Computed values

| formula | space group | system | theory | result |
|---|---|---|---|---|
| CuTi | P-6m2 | at 3 gigapascals | GGA-PBEsol | density of states within about 0.2 eV of the Fermi level 1.029 states/eV per atom; mean Fermi velocity 3.021 10⁵ m/s |
| Cu<sub>3</sub>Ni | Pmm2 | - | GGA-PBEsol | density of states within about 0.2 eV of the Fermi level 0.542 states/eV per atom; Drude plasma energy (mean over directions) 5.816 eV; resistivity times mean free path, ρλ (mean over directions) 8.046 10⁻¹⁶ Ω m² |
| PbSiGe<sub>2</sub> | P3m1 | - | GGA-PBE | density of states within about 0.2 eV of the Fermi level 0.151 states/eV per atom |
| Zn<sub>2</sub>Ga | I4/mmm | keeping the GaAl<sub>2</sub> lattice | PBE+D3 | density of states within about 0.2 eV of the Fermi level 0.316 states/eV per atom |